First-principles data

- bare WC(0001), ending in W, ordered monolayer of the phosphonic acid C10H6F17O3P (R-PO(OH)2 → RPO3H* + ½ H2, R = 1H,1H,2H,2H-perfluorodecyl), 3.42 molecules per nm², 1 per cell: rev-vdW-DF2 (remark: this kind of calculation missed its lab check; such tilts were far too large) cant angle of the chains from the surface normal 36 °
- bare Cu(111) surface, ordered monolayer of the carboxylic acid C8H8O2 (R-COOH → RCOO* + ½ H2, R = benzyl), 3.64 molecules per nm², 1 per cell: rev-vdW-DF2 (remark: this kind of calculation missed its lab check; such tilts were far too large) cant angle of the chains from the surface normal 57 °
- bare Au(111), ordered monolayer of the alcohol C10H5F17O (R-OH → RO* + ½ H2, R = 1H,1H,2H,2H-perfluorodecyl), 2.29 molecules per nm², 1 per cell: rev-vdW-DF2 (remark: this kind of calculation missed its lab check; such tilts were far too large; without the herringbone reconstruction) cant angle of the chains from the surface normal 57 °
- pristine TiC(100), ordered monolayer of the phosphonic acid C12H27O3P (R-PO(OH)2 → RPO3H* + ½ H2, R = dodecyl), 3.57 molecules per nm², 1 per cell: rev-vdW-DF2 (remark: this kind of calculation missed its lab check; such tilts were far too large) cant angle of the chains from the surface normal 51 °
- (001) face of bare monoclinic HfO2, ordered monolayer of the phosphonic acid C6H2F5O3P (R-PO(OH)2 → RPO3H* + H*, R = pentafluorophenyl, H* on a surface anion), 1.9 molecules per nm², 1 per cell: rev-vdW-DF2 (remark: this kind of calculation missed its lab check; such tilts were far too large; protons moved, so the layer isn't quite the equation's product; includes a rearrangement of the surface; the reference surface relaxed to a lower form) cant angle of the chains from the surface normal 20 °